First-principles data

| Formula | System | Theory | C_Q(⁶⁹Ga) [MHz] | Atomic spin population (Voronoi partitioning) [electrons] |
|---|---|---|---|---|
| wurtzite gallium nitride | Ge at the N position, charge 0, spin 1/2, about C1 symmetry, nucleus: Ga with 3 N at 1.91 to 1.93 Å and 1 Ge at 2.33 Å, 2.33 Å from the atom with the most spin | DD-PBE0 on HSE06 geometries | 33.6 | 0.154 |